Simulation summary

GaNaRb2F6 (Fm-3m), temperature: 300 K / r²SCAN / κ_lat: 2.6 W/m-K / k_L (no isotope scattering): 2.6 W/m-K / lattice thermal conductivity at a grain size of 100 nm: 2.0 W/m-K / thermal diffusivity of the lattice: 1.0 mm²/s / C_V: 2.49 MJ/(m³ K) / heat-capacity-weighted anharmonic phonon linewidth as a percentage of frequency: 4.8